Calculated properties

Crystal; Space group; Theory; Result
Hg2Te; P3m1, no. 156; r2SCAN+rVV10; E_f -0.05 eV atom⁻¹
NbRbCs2Se4; Pnma, no. 62; HSEsol; calculated bandgap 2.97 eV
Ti3Mn2N5; R-3m, no. 166; r2SCAN+U; "max. atomic moment 4.11 μ_B; magnetisation μ0M 0.00 T; spin polarization ratio at the Fermi energy (absolute value) 0.00 %; min(E_non-FM) − EFM -65 meV per magnetic atom"
Ta3FeN6; Cm, no. 8; DFT (r2SCAN); V/N 13.9 Å³/atom